| formula | symmetry | system | method | remark | result |
|---|---|---|---|---|---|
| CoPS | Pmn21 | - | r²SCAN | - | hole eff. mass (directional harmonic avg.) 0.375 m₀; median energy of optical transitions 3.355 eV; energy difference ΔE with respect to the Pca21 phase 0.300 meV atom⁻¹ |
| Sn2MgO3 | Pmn2_1, #31 | - | rev-vdW-DF2 | - | hole eff. mass (directional harmonic avg.) 0.551 m₀ |
| BiSeI | P2_1/m, #11 | - | mBEEF | - | hole eff. mass (directional harmonic avg.) 2.340 m₀ |
| delafossite ScCuO2 | R-3m, #166 | - | PBEsol+U | doubtful | hole eff. mass (directional harmonic avg.) 1.790 m₀ |
| C16H16N2S4 | P-1, #2 | under an applied pressure of 2 GPa | rVV10 | doubtful | hole eff. mass (directional harmonic avg.) 3.833 m₀ |
| KLaTi2O6 | Amm2, #38 | - | TPSS | doubtful | hole eff. mass (directional harmonic avg.) 1.395 m₀ |
| PbHOBr | P6_3mc, #186 | - | MGGAC | - | hole eff. mass (directional harmonic avg.) 1.660 m₀ |
| Ba3Sc2Bi4 | C2/m, #12 | - | GGA-PBEsol | doubtful: the gap is so narrow that the bands may be inverted | hole eff. mass (directional harmonic avg.) 0.405 m₀ |
| GeSe2 | I-42d, #122 | - | rVV10 | doubtful: it relaxed to a cell whose proportions differ from the given one's by over 8% | hole eff. mass (directional harmonic avg.) 0.327 m₀ |
| Cu4Sb4Se3STe4 | Pm, #6 | - | r2SCAN+D3(BJ) | doubtful | hole eff. mass (directional harmonic avg.) 0.484 m₀ |
| SbI3Cl8 | P-1 | - | DFT-LDA | doubtful | hole eff. mass (directional harmonic avg.) 1.771 m₀ |
| InGaS3 | P6_1, #169 | under an applied pressure of 4.5 GPa | r²SCAN | doubtful: two programs disagree under PBEsol | hole eff. mass (directional harmonic avg.) 1.723 m₀ |